Computed values

Q: What does r²SCAN shifted to the HSE06 gap give for Pt1 S1 Sn1 [P213]?
A: The n_∞ is 4.08, the electronic dielectric constant is 16.6, the refractive index at a wavelength of 589 nm is 5.59, the direct absorption onset at α = 1 μm⁻¹ is 1.48 eV, the calculated blueshift of the absorption onset from the bandgap is 0.34 eV and the direct absorption onset at α = 10 μm⁻¹ is 1.51 eV.

Q: What does r2SCAN give for Al1 Si2 Zr2 [C2/c]?
A: The V_zz at the Zr nucleus is 3.82 ×10²¹ V/m², the quadrupole asymmetry parameter for zirconium is 0.40, the modulus of the zirconium nuclear quadrupole coupling e²Qq/h is 16.3 MHz, the highest nuclear quadrupole resonance frequency of zirconium is 4.74 MHz, the V_zz at the Al nucleus is -0.69 ×10²¹ V/m² and the quadrupole asymmetry parameter for aluminum is 0.08.

Q: What does r2SCAN give for Ca2 Fr1 O10 Ta3 [P4/mmm]?
A: The ΔE_f is -3.1 eV/atom.

Task: estimate the r²SCAN+rVV10 result for Al1 Bi3 Ca3 [Cmce].
Answer: number of electrons in occupied 3p states per Al atom 2.1, number of electrons in occupied 6s states per Bi atom 1.7, occupied Bi 6s band center relative to the valence band maximum -10.62 eV, number of electrons in occupied 6p states per Bi atom 4.5 and occupied Bi 6p band center relative to the valence band maximum -1.87 eV

Q: What does r2SCAN give for Ir2 Pt1 Rh2 [P-3m1]?
A: The Bader volume averaged over Rh sites is 13.5 Å3, the Bader volume averaged over Ir sites is 14.4 Å3 and the Bader volume averaged over Pt sites is 15.4 Å3.

Task: estimate the r2SCAN result for Co3 Fe1 [Pm-3m].
Answer: DOS(E_F) 0.54 per eV per atom

Task: estimate the r²SCAN+rVV10 result for Ce1 Cu2 Se4 Tl2 [C2/m].
Answer: average electron effective mass 28.00 m_0

Q: What does r²SCAN+rVV10 shifted to the HSE06 gap give for Li1 Rb3 S8 U3 [R-3m]?
A: The calculated blueshift of the absorption onset from the bandgap is 0.03 eV, the direct absorption onset at α = 10 μm⁻¹ is 2.46 eV, the linear absorption coefficient (direct transitions, 589 nm) is 0.00 per μm and the ideal solar cell efficiency for a 0.5 μm thick absorber with direct absorption only is 14.2 %.

Task: estimate the r²SCAN+rVV10 result for Br4 Ce1 F2 K2 [C2/m].
Answer: number of electrons in occupied 3p states per K atom 6.0, occupied K 3p band center relative to the valence band maximum -12.13 eV, number of electrons in occupied 5d states per Ce atom 1.5, occupied Ce 5d band center relative to the valence band maximum -2.81 eV, number of electrons in occupied 4f states per Ce atom 0.9 and occupied Ce 4f band center relative to the valence band maximum -1.85 eV

Task: estimate the r2SCAN result for Ag1 Au1 Zn3 [Cmcm].
Answer: worst-axis resistivity scaling figure of merit ρ_0 × λ 16.1 ×10⁻¹⁶ Ω m²

Q: What does r2SCAN give for Ta5Zn [P4/mmm]?
A: The worst-axis resistivity scaling figure of merit ρ_0 × λ is 24.3 ×10⁻¹⁶ Ω m².

Q: What does HSE06 give for Cl1 La1 Mo1 O4 [P21/c]?
A: The calculated E_gap is 4.1 eV.

Q: What does r2SCAN give for Rh1 Sr1 Zn1 [P4/nmm]?
A: The volume per atom is 24 Å³ per atom.

Q: What does r²SCAN+U+rVV10 shifted to the HSE06 gap give for ZrTiBr4 [Cm]?
A: The n (E ∥ b, λ = 589 nm) is 2.73, the refractive index along a* (λ = 589 nm) is 2.23 and the refractive index n in the crystallographic c direction at λ = 589 nm is 3.29.

Q: What does r2SCAN give for Ca2 Cu1 Zn7 [P-4m2]?
A: The bare plasma frequency ω_pl is 6.72 eV, the rms band velocity at the Fermi level is 8.16 ×10⁵ m/s, the ρ_0λ product is 9.45 ×10⁻¹⁶ Ω m², the smallest principal plasma frequency is 5.70 eV, the maximum plasma energy ħω_p is 7.17 eV and the ρλ product along the best axis is 8.08 ×10⁻¹⁶ Ω m².

Task: estimate the r²SCAN shifted to the HSE06 gap result for Ca3 Ga2 P4 [Pnnm].
Answer: n_∞ 2.94, electronic dielectric constant 8.64, refractive index at a wavelength of 589 nm 3.29, Δn (long-wavelength limit) 0.131, optical anisotropy Δn (589 nm) 0.278 and direct absorption onset at α = 1 μm⁻¹ 1.57 eV

Task: estimate the r2SCAN result for Am1 Fr2 O12 Te3 [R-3m].
Answer: V_zz at the Fr nucleus -6.42 ×10²¹ V/m², quadrupole asymmetry parameter for francium 0.00, V_zz at the Te nucleus -18.3 ×10²¹ V/m² and quadrupole asymmetry parameter for tellurium 0.31

Q: What does r2SCAN give for Al3 Mo1 Pd12 [P4/mmm]?
A: The ⟨q_Bader⟩(Mo) is 1.07 e, the ⟨q_Bader⟩(Pd) is -0.52 e and the ⟨q_Bader⟩(Al) is 1.70 e.

Task: estimate the r2SCAN result for As1 Ba1 Pt2 Sb1 [P21/m].
Answer: abs. cross section per particle volume (small sphere in water, 400–700 nm) 23 μm²/μm³ and abs. cross section per particle volume (small sphere in water, 700–1350 nm) 6.9 μm²/μm³

Q: What does r2SCAN give for Al3 Zn1 [R-3m]?
A: The width of the energy range where the principal components of Re ε differ in sign is 0.00 eV and the average imaginary part of the interband relative permittivity (800–2500 nm) is 75.

Q: What does r2SCAN give for Al4 Co1 Ge2 Y2 [I4/mmm]?
A: The elastic constant C11 is 210 GPa, the elastic constant C12 is 50.5 GPa, the elastic constant C13 is 38.5 GPa, the elastic constant C33 is 213 GPa, the elastic constant C44 is 61.6 GPa and the elastic constant C66 is 77.9 GPa.

Q: What does r2SCAN give for Ni2 Sc3 Zn4 [C2/m]?
A: The CIELAB lightness L* is 79, the color coordinate a* is 3, the CIELAB yellow-blue coordinate b* is 4 and the CIELAB chroma C* is 5.

Task: estimate the r²SCAN+rVV10 result for Ag1 I3 K1 Li1 [P21/m].
Answer: NN Li–I separation 2.74 Å, NN Ag–I separation 2.86 Å and NN K–I separation 3.49 Å

Task: estimate the r2SCAN result for Fe1 Ni2 [Immm].
Answer: on-site magnetic moment m_Fe 3.03 Bohr magnetons and on-site magnetic moment m_Ni 0.71 Bohr magnetons